Computed values

compound	system	method	remark	result
Si₂N₂O with an amorphous structure	reaction Si-N + HF → Si-F + H-N of one molecule with one Si-N bond, a single typical 1.75 Å bond between the attacked Si (bound to 4 N) and the leaving N (bound to 3 Si, angles to the bond 109° and 121°)	rev-vdW-DF2 on r2SCAN+rVV10 geometries	not checked against measurements; a learned potential made the glass	initial-state energy (molecule next to the bond) referenced to the free gas and the bare glass -0.33 eV
clean TiSi₂(001) with the C54 structure	reaction Hacac → C5H7O2* + H* (by C-H scission, with further changes of bonds; Hacac = acetylacetone (enol)), 1.57 nm² supercell	optB88-vdW//r2SCAN+rVV10	r2SCAN+rVV10 missed its lab check on barriers; the slab has a lower form	E_TS − E_IS, with the adsorbed state as initial state (IS) 1.50 eV; ΔE_TS (vs. separated reactants) -0.88 eV